DFT results

Calculations on the reaction Si-C + NH3 → Si-NH2 + H-C of one molecule with one Si-C bond in hydrogenated amorphous silicon carbide (SiC:H) with 42% H (modelled as Si40C44H60) (at one 1.9 Å bond picked as typical, with the attacked Si bonded to 4 C, and the leaving C to 2 H and 2 Si at angles of 106°, 108° and 109° to the bond) with r2SCAN+rVV10 (remark: this method missed its lab check on reaction energies; the glass is a bond-switching model) yield a free energy of reaction (each gas at 1 bar, 25 °C) of 2.33 eV, a free energy of reaction (each gas at 1 bar, 400 °C) of 2.96 eV and a free energy of reaction (each gas at 1 bar, 900 °C) of 3.77 eV.
Calculations on the reaction Si-C + HF → Si-F + H-C of one molecule with one Si-C bond in amorphous SiBCN containing 8 atomic percent hydrogen (modeled as Si28B24N54C8H10) (single site chosen for a low-energy transition state: bond length 1.9 Å, Si under attack with 3 N and 1 C neighbors, departing C with 2 B and 2 Si neighbors and angles to the bond of 91°, 109° and 118°) with r2SCAN+rVV10 (remark: this method missed its lab check on reaction energies; the glass is a bond-switching model; this glass's gap and easiest reactions may be those of defects; the molecule splits at another bond first; the attacked bond doesn't fully break) yield a free energy of reaction (each gas at 1 bar, 25 °C) of 0.41 eV, a free energy of reaction (each gas at 1 bar, 400 °C) of 0.99 eV and a free energy of reaction (each gas at 1 bar, 900 °C) of 1.74 eV.
Calculations on the reaction Si-CH3 + H2 → Si-H + CH4 of one molecule with one Si-CH3 bond in hydrogenated amorphous silicon carbonitride (a-SiCN:H, 39 at.% H, Si36N22C28H54 cell) (attack on Si bonded to 2 N and 2 C, cleaving one typical 1.87 Å bond to C that carries 3 H and 1 Si, at 107°, 111° and 115° to that bond) with r2SCAN+rVV10 (remark: this method missed its lab check on reaction energies; the glass is a bond-switching model) yield a free energy of reaction (each gas at 1 bar, with the by-product removed to the gas, 25 °C) of -0.14 eV, a free energy of reaction (each gas at 1 bar, with the by-product removed to the gas, 400 °C) of -0.21 eV and a free energy of reaction (each gas at 1 bar, with the by-product removed to the gas, 900 °C) of -0.24 eV.
With r2SCAN+rVV10, we obtain for the reaction Si-O + HF → Si-F + H-O of one molecule with one Si-O bond in a-Hf2Si2O5N2 (one representative site, d(Si–O) = 1.63 Å, ∠Si–O–Si = 132°, attacked Si bound to 1 O + 3 N, leaving O to 2 Si) (remark: this method missed its lab check on reaction energies; a learned potential made the glass; the search is unsure in glasses with a metal; the molecule splits at another bond first; the attacked bond doesn't fully break) a free energy of reaction (each gas at 1 bar, 25 °C) of 0.63 eV, a free energy of reaction (each gas at 1 bar, 400 °C) of 1.23 eV and a free energy of reaction (each gas at 1 bar, 900 °C) of 2.02 eV.
With r2SCAN+rVV10, we obtain for the reaction Si-C + H2 → Si-H + H-C of one molecule with one Si-C bond in Si42C10O64 model of amorphous silicon oxycarbide containing 9 at.% carbon and no hydrogen (at one 1.98 Å bond picked for a low transition state and for a low product, with the attacked Si bonded to 3 O and 1 C, and the leaving C to 4 Si at angles of 108°, 108° and 120° to the bond) (remark: this method missed its lab check on reaction energies; the glass is a bond-switching model) a free energy of reaction (each gas at 1 bar, 25 °C) of -0.70 eV, a free energy of reaction (each gas at 1 bar, 400 °C) of -0.18 eV and a free energy of reaction (each gas at 1 bar, 900 °C) of 0.53 eV.
With r2SCAN+rVV10, we obtain for the reaction B-N + HF → B-F + H-N of one molecule with one B-N bond in trigonally bonded (sp²) a-BN (local geometry of one bond selected for a low transition state: length 1.48 Å, B–N–B angles involving it 102° and 143°, 3 N nearest neighbours at the attacked B, 3 B at the leaving N) (remark: this method missed its lab check on reaction energies; the glass is a bond-switching model; other bonds change too) a free energy of reaction (each gas at 1 bar, 25 °C) of -2.26 eV, a free energy of reaction (each gas at 1 bar, 400 °C) of -1.71 eV and a free energy of reaction (each gas at 1 bar, 900 °C) of -0.98 eV.
With r2SCAN+rVV10, we obtain for the reaction Si-C + HCl → Si-Cl + H-C of one molecule with one Si-C bond in organosilicate glass (SiCOH) with CH2 as a quarter of its bridges (modelled as Si32C16O48H32) (at one 1.87 Å bond picked for a low transition state, with the attacked Si bonded to 2 O and 2 C, and the leaving C to 2 H and 2 Si at angles of 108°, 108° and 120° to the bond) (remark: this method missed its lab check on reaction energies; the glass is a bond-switching model) a free energy of reaction (each gas at 1 bar, 25 °C) of 0.58 eV, a free energy of reaction (each gas at 1 bar, 400 °C) of 1.14 eV and a free energy of reaction (each gas at 1 bar, 900 °C) of 1.88 eV.
Calculations on the reaction Si-O + H2O → Si-OH + H-O of one molecule with one Si-O bond in a-SiOₓ (x = 1.5, Si44O66 model) (attack on Si bonded to 4 O, cleaving one typical 1.6 Å bond to O that bridges 2 Si at 156°) with r2SCAN+rVV10 (remark: this method missed its lab check on reaction energies; the glass is a bond-switching model; the attacked bond doesn't fully break) yield a free energy of reaction (each gas at 1 bar, 25 °C) of 0.93 eV, a free energy of reaction (each gas at 1 bar, 400 °C) of 1.57 eV and a free energy of reaction (each gas at 1 bar, 900 °C) of 2.37 eV.